DFT results

hexagonal perovskite Ta₄Ba₅O₁₅ by Boltzmann equation in the hybrid HSE06 => share of the lattice thermal conductivity that is tunnelling between modes at 300 K by the Boltzmann equation in HSE06 17.96 %, ratio of the lattice thermal conductivity in HSE06 at 300 K in the best direction to that in the worst 1.72, lattice thermal conductivity in HSE06 at 300 K in the worst direction 1.76 W/(m K), mean width of the phonons, as a share of their frequency, in HSE06 at 300 K 2.3 %, mean lattice thermal conductivity at 300 K by the Boltzmann equation in HSE06 2.59 W/(m K)
Hf3TiIn2C2 [P3m1] by GGA-PBEsol => resistivity at 300 K of a square wire 8 nm wide 17.6 μΩ cm
SnTiO₄ [Cmmm] by r²SCAN => formation energy -2.58 eV per atom
CsLi6NbO6 [R-3m] by HSE => lattice thermal conductivity along a at 300 K by the Boltzmann equation in HSE06 4.98 W/(m K), lattice thermal conductivity along b at 300 K by the Boltzmann equation in HSE06 4.98 W/(m K), lattice thermal conductivity along c at 300 K by the Boltzmann equation in HSE06 5.16 W/(m K), free path beyond which half of the heat is carried at 300 K by the Boltzmann equation in HSE06 35.5 nm, mean lattice thermal conductivity with one isotope of each element at 300 K by the Boltzmann equation in HSE06 5.08 W/(m K), share of the heat-carrying phonons' scattering that is by four-phonon collisions at 300 K by the Boltzmann equation in HSE06 4.8 %